Calculated properties

1. Cr6Al2GaC3 [C2/m]: rev-vdW-DF2 (remark: doubtful: it includes the strain energy of another functional's geometry) energy of mixing ΔE_mix (reference states: Cr2AlC and Cr2GaC, both in space group R-3m) 1.035 meV atom⁻¹